DFT results

Pb3STeSe (C2/m) was studied in HISS (remark: doubtful), where its hole effective mass (harmonic mean over directions) equals 0.136 mₑ. CuIrCl6 (No. 12) was studied in HSE06+D3(BJ), where its density of electronic states g(E) within roughly 0.4 eV on either side of the Fermi level equals 0.064 states/eV per atom, its electron spin polarization in an energy window around EF equals -84.35 % and its maximum spin magnetic moment on a single atom equals 0.656 μ_B. The (100) surface of LaCuCoP2 (I-4m2) (3.9 Å film) was studied in BLYP, where its WF equals 3.51 eV. Within HSE06, Rh7Ni2 (No. 162) is found to have a density of electronic states g(E) within roughly 0.4 eV on either side of the Fermi level of 0.712 states/eV per atom, an electron spin polarization in an energy window around EF of 5.40 % and a maximum spin magnetic moment on a single atom of 1.366 μ_B.